Computed values

Within PBE, rock salt PrP is found to have a unit cell dimension a of 5.858 Å, a calculated density of 5.681 g/cm³ and an average distance from each atom to its closest neighbor of 2.929 Å. Measurements on it find a = 5.872 Å (NaCl type) and a density of 5.72 g/cm³.
Within TPSS, Al1 Ge2 V1 (R3m, rhombohedral) (at 5 GPa) (remark: doubtful) is found to have a density of states within about 0.2 eV of the Fermi energy of 0.643 states/eV per atom.
Within GLLB-SC, Bi1 Br3 (P6₃22, hexagonal) (-1.5% biaxial strain in the (0001) plane) is found to have a hole conductivity effective mass (directional harmonic mean) of 1.672 m_0.
InGaAl2O6 (Cm) (-0.5% biaxial strain in the (001) plane) was studied in PBE, where its cell volume per atom equals 11.1 Å³/atom.